Simulation summary

compound  space group  case  theory  remark  result
Sc2IrSn  P4/mmm  -  r2SCAN meta-GGA  -  average volume per atom 20 A^3/atom
Cu5Si  P-62m  -3% uniaxial strain along [11-20]  mBEEF  -  N(E) within ~0.2 eV of E_F 0.278 states/eV per atom; E_strain 2.114 meV per atom; σ_uniaxial (tensile > 0) -3.133 GPa
LaCuSeTe  R-3m  -  r2SCAN meta-GGA  -  lowest zone-centre optic mode frequency (negative when imaginary) 27.83 1/cm
W5TiN6  P-6m2  -  HSE06 hybrid DFT  -  average volume per atom 10 A^3/atom
Ta4C3O  Pm-3m  -  SevenNet-0 (machine-learned potential)  doubtful: the cell and its end members may not have kept one structure  mixing enthalpy with respect to Fm-3m TaC and Fm-3m TaO -62.37 meV per atom
Hf4Si2CN  P-3m1  -  PET-MAD-S 1.6 (machine-learned potential)  -  c44 132.2 GPa; VRH Poisson's ratio 0.244; polycrystalline longitudinal sound velocity 4.910 km/s; isotropic aggregate V_S 2.856 km/s; Debye temperature (elastic) 380.7 K
SnGe5  Imm2  +4.5% biaxial strain in the (010) plane, other dimensions held  vdW-DF3-opt1  -  N(E) within ~0.2 eV of E_F 0.091 states/eV per atom
Ag2YBiTe4  P2/m  -  DFT (PBEsol)  -  average volume per atom 28 A^3/atom
Sr2N2Cl  C2/c  -  MACE-MPA-0 (machine-learned potential)  without LO-TO splitting  highest optical phonon frequency at Γ 1260 1/cm
LuScS2Cl2  Pmm2  -  r²SCAN+D3(BJ)  -  Γ-point frequency of the computational cell's topmost phonon branch 359.8 1/cm
Sr3PbSe4  P4/mmm  -  SevenNet-0 (machine-learned potential)  -  K_0 41 GPa
TiNbIn2  P4/mmm  -  PET-OMAD-S (machine-learned potential)  -  Voigt–Reuss–Hill shear modulus 54.53 GPa; E_Hill 141.6 GPa; c11 145.0 GPa; c12 110.7 GPa; c13 89.87 GPa; c33 180.0 GPa
ThNBr  P4/nmm  -  r2SCAN meta-GGA  -  static k value 20
Pb2CdSnSe4  R-3m  -  DFT (PBEsol)  -  K_0 58 GPa
SC16 GaAs  -  +1% uniaxial strain along [001]  HSE06 hybrid DFT  -  E_strain 0.765 meV per atom; σ_uniaxial (tensile > 0) 1.133 GPa
Nb2MoZn  P4/mmm  -  PET-OMat-S (machine-learned potential)  -  lowest zone-centre optic mode frequency (negative when imaginary) 126.0 1/cm
Sr5Al  R32  -  HSE12  -  calculated bandgap energy 0.0 eV
K2NaAuO  P4/mmm  -  DFT (PBEsol)  -  calculated bandgap energy 0.7 eV
LaCu2Zn2  I4/mmm  -  r2SCAN meta-GGA  without LO-TO splitting  highest optical phonon frequency at Γ 185 1/cm
ordered In0.25Al0.5Ga0.25P  Pmm2  -  DFT (PBEsol)  -  static k value 12
Cs3Rb2AgSb2  R-3m  -  DFT-LDA  doubtful: it includes the strain energy of another functional's geometry  enthalpy of formation -0.4 eV/atom
Rb4MgP2  R-3m  -  HSEsol  without LO-TO splitting  highest optical phonon frequency at Γ 478 1/cm
ordered Ga0.25Al0.75N  C2/m  -  HSE06+BSE  -  refractive index at 589 nm including excitonic effects 2.424
LaTlSe2  P6_3/mmc  -  DD-RSH-CAM  -  calculated minimum direct band gap 2.988 eV